With r²SCAN, we obtain for LaMg$_2$In$_2$ (space group I4/mmm) a first-neighbor distance r(In–In) of 2.77 Å, a nearest-neighbour Mg–In distance of 2.90 Å and a nearest-neighbour La–In distance of 3.54 Å.

With r²SCAN+rVV10, we obtain for NbTe$_4$I (space group P2$_1$/c) a first-neighbor distance r(Te–Te) of 2.77 Å, a nearest-neighbour Nb–Te distance of 2.80 Å and a nearest-neighbour Te–I distance of 3.19 Å.

With r²SCAN+rVV10, we obtain for RbTl$_2$HgBr$_5$ (space group I4/mcm) a nearest-neighbour Hg–Br distance of 2.63 Å, a nearest-neighbour Tl–Br distance of 3.22 Å and a nearest-neighbour Rb–Br distance of 3.58 Å.

Calculations on FePd$_2$Pt (space group P4/mmm) with r²SCAN yield a nearest-neighbour Fe–Pt distance of 2.72 Å and a first-neighbor distance r(Pd–Pd) of 2.72 Å.